DFT results

The band of the bend of OH bonded to Si (the higher in wavenumber of 2 such; one mode per cell) at the reacting site after the step O-SiH3* + H2O → O-SiH2(OH)* + H2 (earlier: SiH3(NiPr2) binds at O-H and loses NiPr2 as HNiPr2) on α-cristobalite SiO2(101) with a single-silanol density of 4.9 nm⁻² (supercell cross-section 1.6 nm²) was studied in r²SCAN+rVV10 (remark: such values missed their lab check in r2SCAN+rVV10; the product may have lower forms), where its harmonic wavenumber equals 1094 cm-1 and its harmonic wavenumber with D in place of H equals 808 cm-1.